DFT results

Cd substituting for Al in Cu2ZnAlSe4 [I-42m] (1 in 4) was studied in DFT (PBEsol), where its density of electronic states g(E) within roughly 0.4 eV on either side of the Fermi level equals 0.501 states/eV per atom.
Within rMS-RPBEl, ε-Cu3Sn [Pmmn] is found to have a theoretical bandgap energy of 0.00 eV. Experiment gives Cu3Sn (phase not stated) a band gap of 0 eV (a metal, no gap).
Ca substituting for Sr in SrCuAl2 [R-3m] (1 in 8) was studied in HSE06 hybrid DFT, where its density of electronic states g(E) within roughly 0.4 eV on either side of the Fermi level equals 0.450 states/eV per atom.
Within r2SCAN meta-GGA, Ga incorporated on the Cd sublattice (site 2 of 2) in Zn3Cd2MgSe6 [Cm] (1 in 6) is found to have a theoretical widest DOS gap near the Fermi level E_F of 1.306 eV and a theoretical occupied-unoccupied gap of 0.000 eV.
Cd incorporated on the Ag sublattice in CuAl2-type In2Ag (25% Cd) was studied in HSE06 hybrid DFT, where its density of electronic states g(E) within roughly 0.4 eV on either side of the Fermi level equals 0.342 states/eV per atom.
Within HSE06 hybrid DFT, Cd4ZnTe5 [Cm] is found to have an enthalpy of formation of -0.60 eV/atom.
Within r2SCAN meta-GGA, Sb substituting for Te (site 2 of 2) in Cd7S2Se3Te2 [Cm] (1 in 6) is found to have a unit-cell parameter a of 7.534 Å, a lattice parameter b of 4.349 Å, a c lattice constant of 25.31 Å, a mean dopant-site bond length (CN = 4) of 2.747 Å and a change in cell volume per atom of -0.216 %.
AlAuAg [Fmm2] was studied in HSE12s, where its density of electronic states g(E) within roughly 0.4 eV on either side of the Fermi level equals 0.210 states/eV per atom.
A neutral Al vacancy in SnAlTi4C2 [P-6m2] (32-atom cell, from the pure elements) was studied in OFR2 (remark: doubtful: it includes the strain energy of another functional's geometry), where its ΔE_f equals 2.96 eV.
W incorporated on the Cr sublattice in NiPt2Cr [P4/mmm] (25% W) was studied in PBEsol+DMFT, where its maximum long-time d-shell magnetic moment in the paramagnetic phase equals 3.721 Bohr magnetons and its highest instantaneous on-site magnetic moment of the d electrons equals 3.916 Bohr magnetons.
Within DFT (PBEsol), Al4InZn3La2 [P-4m2] is found to have a density of electronic states g(E) within roughly 0.4 eV on either side of the Fermi level of 0.267 states/eV per atom.
Within r2SCAN meta-GGA, vanadium incorporated on the Al sublattice in MoSi2-type AlCr2 (1 in 9) is found to have a substitution energy of 0.18 eV.
a NiNbSi(100) slab [Pnma] (9.3 Å film) was studied in DFT (PBEsol), where its work function φ equals 3.33 eV.
Fe incorporated on the Ni sublattice (9-fold site) in Ni4TiMg3 [P4/mmm] (1 in 16) was studied in HSE06 hybrid DFT (remark: doubtful: it includes the strain energy of another functional's geometry), where its substitution energy equals 1.44 eV.
C substituting for N (site 4 of 5) in Ga5AlN5P [Cm] (6.67% C) was studied in r2SCAN meta-GGA, where its unit-cell parameter a equals 12.26 Å, its lattice parameter b equals 3.221 Å, its c lattice constant equals 7.873 Å, its mean dopant-site bond length (CN = 4) equals 1.970 Å and its change in cell volume per atom equals 0.263 %.
Within TPSS, YbLaH2O4 [Pm] (remark: doubtful: the cell and its end members may not have kept one structure) is found to have a mixing enthalpy with respect to P21/m YbHO2 and P21/m LaHO2 of 28.28 meV atom⁻¹.